We ran optB88-vdW on rev-vdW-DF2 geometries on an ordered monolayer of the alkyne C20H38 (R-C≡CH → RCC* + ½ H2, R = octadecyl) on adsorbate-free Ni(111) surface (4.81 molecules per nm², 1 per cell) (remark: this kind of calculation missed its lab check; such changes were mostly too negative; noisy by about 0.05 eV) and found that its change in work function on coating is -1.47 eV. We ran transition-state theory on rev-vdW-DF2//r2SCAN+rVV10 on the etch step (*N)SiF3 + HCl(g) → *NH + SiClF3(g) (HCl breaking the last Si-N back bond; once the site has reacted with 2 HF) on non-crystalline Si3N4 with surface concentrations [NH2] = 4.3 nm⁻² and [NH] = 4.3 nm⁻² (at the Si that starts bonded to F at 1.57, F at 1.58, F at 1.59 and N at 1.68 Å, whose 1.68 Å bond breaks, 1.16 nm² cell) (remark: r2SCAN+rVV10 missed its lab check on barriers; a higher saddle may lie on the way; a proton is already shared or passed in the adsorbed state; its edge-sharing tetrahedra may be unusually reactive; one patch of a glass that a learned potential made; one site of one small amorphous model; the reference surface relaxed to a lower form; the surface is metastable, as it has a lower form) and found that its log10 of the rate constant of crossing the barrier in s⁻¹ (from the adsorbed state, 25 °C) is -37.2, its log10 of the rate constant of crossing the barrier in s⁻¹ (from the adsorbed state, 250 °C) is -15.8 and its log10 of the rate constant of crossing the barrier in s⁻¹ (from the adsorbed state, 600 °C) is -4.2. We ran LDA on (Y, Sb) co-doped anatase TiO2 (1 Y_Ti + 1 Sb_Ti in 16 f.u.) (lowest arrangement found, stress-free, space group C2, the ideal anatase cell's axes a ≤ b, single domain at 0 K and fixed strain) (remark: the same calculation in r2SCAN+rVV10 missed its lab check; the cell is polar, so this may be a frozen ferroelectric's response) and found that its lowest principal static permittivity is 22.8, its middle principal static permittivity is 69.2 and its highest principal static permittivity is 75.8. We ran transition-state theory on r2SCAN+rVV10 with PBEsol's prefactor on a lone Ti ad-atom on Rh(111) (remark: this method missed its lab check on barriers; the slab's magnetism may be an artefact) and found that its rate per path of hopping in the easiest direction (25 °C) is 1.6e+07 s⁻¹, its rate per path of hopping in the easiest direction (100 °C) is 1.8e+08 s⁻¹, its rate per path of hopping in the easiest direction (250 °C) is 3e+09 s⁻¹ and its rate per path of hopping in the easiest direction (400 °C) is 1.4e+10 s⁻¹. We ran harmonic transition-state theory on optB88-vdW//rev-vdW-DF2 on the reaction Mo(NH)F4* + H* → Mo(NH)F3* + HF* on Mo/N-terminated β-Mo2N(001) (remark: the same calculation in rev-vdW-DF2 missed its lab check on barriers; a lower minimum than the products' lies just after the saddle; only an estimate, as no saddle converged) and found that its log10 of the backward rate constant in s⁻¹ (300 °C, per site at unit coverages) is 4.7. When a F_S-N_S pair in molybdenite (molybdenum(IV) sulfide) [P6_3/mmc] (2H polytype, at the measured lattice, charge -1, Cs symmetry, local vibrational mode: the highest of 5) is calculated with r2SCAN, the share of the mode's kinetic energy (on the defect's N) is 0.92, the share of the mode's kinetic energy (on a Mo 1.99 Å from the defect's N) is 0.03 and the angle of the motion from the c axis (for the defect's N) is 83 degrees. When an O atom (bonded to 3 In at 2.03 to 2.17 Å) in amorphous indium-zinc oxide (5:1 In:Zn) (defect-free, quenched sample 5) is calculated with HSE06 on r2SCAN geometries (remark: such values missed their lab check; a learned potential made the glass), the quadrupole coupling C_Q of ¹⁷O is 5.75 MHz. When the SnS-type SiSe monolayer (in a form with the polar displacement along the diagonal, on its own relaxed lattice) is calculated with r2SCAN (remark: not checked against measurements; the gap closes away from the polar form, so it's sensitive to the k-mesh; the gap closes, so it's sensitive to the k-mesh), the energy relative to the polar form is 220.55 meV per 4-atom cell. We ran r2SCAN on a regular Si-Si bond with added NH near the interface of Si4O5N2 on Si(001) (0.1 Å into the amorphous Si4O5N2 from interface 2) (remark: one site in one model; a lower state of another sort isn't counted; a lower structure may be missing; the passivant doesn't stay bonded at the defect; the defect moves or rebonds away from this site; not checked against measurements) and found that its binding energy (positive if bound) relative to a free NH radical (charge 0 before and after) is 4.82 eV, its binding energy (positive if bound) relative to a free NH radical (Fermi level at the VBM of Si) is 4.82 eV, its binding energy (positive if bound) relative to a free NH radical (Fermi level at mid-gap of Si) is 4.82 eV and its binding energy (positive if bound) relative to a free NH radical (Fermi level at the CBM of Si) is 4.82 eV. We ran LAK on r2SCAN geometries on an O atom (bonded to 1 In and 2 Ga; 3.98 Å from the defect) at interstitial H (charge +1; as a hydroxyl; nearest metals In at 2.6 Å, Ga at 2.6 Å, In at 2.7 Å, In at 2.8 Å and In at 3.5 Å) in amorphous indium-gallium oxide (2:1 In:Ga) (remark: such values missed their lab check; a learned potential made the glass) and found that its quadrupole coupling C_Q of ¹⁷O is 5.79 MHz. When the etch step *TiF + *O + HF(g) + HF(g) → *TiF-F + *O-H + HF(g), where F is shared with Ti (HF splitting its H-F bond over TiF and O, with a second HF as the proton's relay) on fluorinated anatase TiO2(101), with 5.2 terminal F and 5.2 bridging F per nm² (at a site with one Ti that starts bonded to O at 1.86, O at 1.93, O at 1.93, O at 1.96, O at 2.00 and F at 1.98 Å, 1.16 nm² cell) is calculated with r2SCAN+rVV10 (remark: not checked against measurements), the co-adsorption energy of both molecules before reaction (negative if bound) is -0.73 eV, the reaction energy (from the separated reactants to the separated products) is 0.39 eV, the reaction energy (from the separated reactants to the adsorbed products, before desorption) is -0.02 eV and the desorption energy of the gaseous product is 0.42 eV. When an O atom (bonded to 1 In and 2 Ga; 3.96 Å from the defect) at interstitial H (charge -1; as H on metal; nearest metals Ga at 1.7 Å, In at 1.9 Å, In at 2.4 Å, Ga at 2.9 Å and Ga at 3.4 Å) in amorphous indium-gallium oxide (1:2 In:Ga) is calculated with HSE06 on r2SCAN geometries (remark: such values missed their lab check; a learned potential made the glass; usually not the lowest form at this charge), the quadrupole coupling C_Q of ¹⁷O is 5.02 MHz. When the reaction ScI* + F* + SiI4(g) → ScI2* + SiFI3(g) at a top Sc atom (originally bonded to 5 F) on ScF3(100), fivefold site (1.62 nm² cell) is calculated with ωB97M-V//r2SCAN+rVV10 (remark: not checked against measurements; a state may be metastable; includes a rearrangement of the surface), the reaction energy of the ligand's uptake is -0.46 eV. We ran rev-vdW-DF2 on r2SCAN+rVV10 geometries on one argon atom on suspended monolayer 1H-MoSe2 with a single top-side selenium vacancy (remark: r2SCAN+rVV10 missed its lab check on the few such cases measured; bonds of the sheet break open; new bonds form within the sheet; partly strain, at r2SCAN+rVV10's lattice constant) and found that its energy relative to the free gas (at the transition state for passing through) is 7.88 eV and its barrier to pass through the sheet from its physisorption well on the upper side is 8.01 eV. We ran rev-vdW-DF2 on the band of the skeletal bend at Ru bonded to C and 9 Ru (mixed with the skeletal bend at CH2 bonded to C and three Ru; antisymmetric Ru-C stretch of CH2 bonded to C and three Ru; one mode per cell) at the reacting site after the step ZnEt2 → ZnEt* + Et* on bare ruthenium (0001) substrate (1.0 nm² cell) (remark: such values missed their lab check in r2SCAN+rVV10; the product may have lower forms) and found that its harmonic wavenumber is 312 cm-1. When the etch step *ZrF + HF(g) → *ZrF-F + H (on 1 O), where F is shared with Zr (HF splitting its H-F bond; once the site has reacted with 1 HF) on bare m-ZrO2(-111) surface (1.33 nm² cell) is calculated with RPBE//r2SCAN+rVV10 (remark: not checked against measurements; a higher saddle may lie on the way; the saddle covers only a later part of the step), the activation barrier (from the start of the path) is 0.16 eV, the transition-state energy (relative to the separated reactants) is -0.81 eV and the overall barrier (largest rise from any state to a later one) is 0.19 eV. We ran r2SCAN-D4//ωB97X-D3(BJ) on the product complex of the gas-phase protolysis Ta(CH3O)4(OH) + H2O → Ta(CH3O)3(OH)2 + CH3OH (singlet) (remark: not checked against measurements) and found that its enthalpy at 298 K relative to the separated reactants is -44.7 kJ/mol. When one impact of a neutral 25 eV Ar atom on clean (100) surface of germanium with buckled dimers in a p(2×2) arrangement (incident along the normal, aimed at a point 0.1 Å from the highest Ge atom, on a line that passes 0.10 Å from Ge at the top and 1.87 Å from Ge 1.6 Å below the top, slab at 0 K) is calculated with r2SCAN molecular dynamics (remark: one trajectory, not a mean), the closest approach of the projectile to any Ge atom is 1.49 Å and the greatest recoil energy of any of the slab's Ge atoms is 20.29 eV. We ran PBEsol on polar orthorhombic (Pca21) Hf0.5Zr0.5O2 with Sc on 3.12% of the cation sites and P on 3.12% of the cation sites (stress-free, one quasi-random Hf15Zr15ScPO64 cell, lowest unconstrained path found for polarization reversal in 32 formula units) (remark: not checked against measurements) and found that its switching barrier is 35.6 meV per formula unit. We ran rev-vdW-DF2 on an interstitial F atom beneath the tetragonal MoSi2(112) surface with Si termination (the most weakly bound atom of an adsorbed layer of 9.7 F atoms/nm² (8 per cell), with the others left on the surface, most stable site 2.15 to 4.3 Å deep) (remark: this method missed its lab check on pure metals; a whole plane shifted sideways, so it may depend on the slab's size) and found that its energy relative to F on the surface is 5.78 eV. We ran r2SCAN+rVV10 on a loss peak (mostly the bend of OH bonded to Ga and In; the higher in wavenumber of 2 such) in the infrared difference spectrum (after less before, reacting groups only, field normal to the surface, 20 cm-1 line width) of the step O-H* + O-WF5* → (O)2WF4* + HF (earlier: WF6 binds at O-H and loses F as HF) on amorphous InGaZnO4 slab bearing 6.9 OH per square nanometer of surface (1.2 nm² cell) (remark: such values missed their lab check in r2SCAN+rVV10; one small patch, and a learned potential made the glass; the product may have lower forms) and found that its harmonic wavenumber is 1112 cm-1. When interstitial oxygen near the interfaces of a HfO2/SiO2 bilayer dielectric on Si(001) (0.6 Å into the Si from interface 1, the upper (001) face of Si against SiO2, bonded to 2 Si at charge 0, bonded to 2 Si at charge -2) is calculated with r2SCAN (remark: one site in one model; one charge is only metastable; its rebonding leaves an atom further out short of a bond; not converged with the cell's size; its depth differs with its charge; the same calculation in HSE06 missed its lab check), the transition level above valence band of Si (-1/-2) is 1.05 eV. When rhombohedral (R3m) InGaZnO4 in which 6.25% of the Zn is replaced by Ta ([Ta] = 7.7×10²⁰ cm⁻³) (crystal with Ga and Zn in separate layers, periodic array of neutral dopants, at the undoped r2SCAN lattice, site symmetry m, no spin-orbit coupling) is calculated with LAK on r2SCAN geometries (remark: not checked against measurements), the dopant scattering potential for electrons (rms matrix element times cell volume, between states 0.60 Å⁻¹ apart and 1.09 eV from the band edge) is 31 eV Å³. We ran r2SCAN on Sb_i in amorphous Ru46W28N26 (relaxed from the largest voids, mean over sites) (remark: this method missed its lab check; a learned potential made the glass; an estimate, as the glass settled further at some sites; single hops understate the barrier to diffusion) and found that its solution energy at the easiest hop's saddle (against bulk Sb) is 2.43 eV.